1. Ba2Zn3Bi4 (Cmce): r2SCAN+rVV10 average net Bader charge per Ba atom 1.22 e, average net Bader charge per Zn atom 0.13 e, average net Bader charge per Bi atom -0.71 e